DFT results

| Compound | Case | Functional | Remark | Result |
|---|---|---|---|---|
| intermediate of the gas-phase ligand exchange Ni(CH2CHCH2)Cp + AlH(CH3)2 → NiHCp + Al(CH2CHCH2)(CH3)2 | on the singlet surface, new bonds made with the old ones still present | ωB97X-D3(BJ) | - | entropy relative to the separated reactants at 298 K and 1 bar -186.8 J/(mol K); r_Ni–Al (extra reactant–reactant bond) 2.67 Å; bond order (Mayer) of the additional Ni···Al bonding interaction between the reactants 0.25; sum of Hirshfeld charges on the atoms of the first reactant 0.10 e |
| gas-phase GeH4 + AlCl3 ligand-exchange product complex before dissociation into GeH3Cl and AlHCl2 | singlet spin state | ωB97X-D3(BJ) | - | entropy relative to the separated reactants at 298 K and 1 bar -123.0 J/(mol K); sum of Hirshfeld charges on the atoms of the first reactant 0.13 e |
| intermediate of the gas-phase ligand exchange Cu(acac)2 + AlH(CH3)2 → CuH(acac) + Al(acac)(CH3)2 | doublet, with both the old and the new bonds; acac: acetylacetonate | ωB97X-D3(BJ) | - | entropy relative to the separated reactants at 298 K and 1 bar -168.2 J/(mol K); r_Cu–Al (extra reactant–reactant bond) 2.68 Å; bond order (Mayer) of the additional Cu···Al bonding interaction between the reactants 0.24; sum of Hirshfeld charges on the atoms of the first reactant 0.17 e; fragment spin population of reactant 1 0.88 |
| product-side complex on the gas-phase pathway from NH3 + Si(OCH3)(OSiH3)3 to CH3OH + Si(NH2)(OSiH3)3 | singlet; second reactant: a molecular model of a methoxy group; surface modeled: silica | ωB97X-D3(BJ) | - | entropy relative to the separated reactants at 298 K and 1 bar -161.3 J/(mol K); sum of Hirshfeld charges on the atoms of the first reactant 0.10 e |
| the reactant complex of the gas-phase oxidative addition Ru(Me-amd)2(CO) + HCl → RuH(Me-amd)2Cl(CO) | singlet; Me-amd: N,N'-dimethylacetamidinate | ωB97X-D3(BJ) | - | entropy relative to the separated reactants at 298 K and 1 bar -141.9 J/(mol K); sum of Hirshfeld charges on the atoms of the first reactant -0.18 e |
| prereaction complex in the gas-phase formation of Mo(OSi(OSiH3)3)(NH2)Cl4 from MoOCl4 and Si(NH2)(OSiH3)3 | singlet; second reactant: a molecular model of an amino group on oxide; surface modeled: silicon oxynitride | ωB97X-D3(BJ) | - | entropy relative to the separated reactants at 298 K and 1 bar -203.1 J/(mol K); sum of Hirshfeld charges on the atoms of the first reactant -0.12 e |
| the reactant complex of the gas-phase protolysis WOCl4 + CH3OH → WO(CH3O)Cl3 + HCl | singlet | ωB97X-D3(BJ) | - | entropy relative to the separated reactants at 298 K and 1 bar -144.4 J/(mol K); sum of Hirshfeld charges on the atoms of the first reactant -0.17 e |
| reactant complex of the gas-phase reaction MoO2Br2 + cyclo[NHSiH2NHSiH2] → MoO(cyclo[NSiH2NHSiH2])(OH)Br2 | singlet; second reactant: a molecular model of a silazane ring of two Si; surface modeled: silicon nitride | ωB97X-D3(BJ) | a structure keeps a stray imaginary mode | entropy relative to the separated reactants at 298 K and 1 bar -176.0 J/(mol K) |